We ran r2SCAN+rVV10 on the reaction Ga(C2H5)3(g) → Ga(C2H5)2* + C2H5* (dissociative adsorption; Ga(C2H5)2 goes to the As atom and C2H5 to the Ga atom) at two top atoms that face each other across a trough (bare Ga and bare As) on unpassivated clean GaAs(110) surface (periodic surface cell, 1.35 nm²) and found that its d(Ga–As) at the TS (bond formed) is 2.58 angstrom, its d(C–Ga) at the TS (bond formed) is 2.32 angstrom, its TS bond length of the Ga–C bond that is cleaved is 2.13 angstrom and its lower bound on the imaginary mode frequency at the first-order saddle point is 155 1/cm.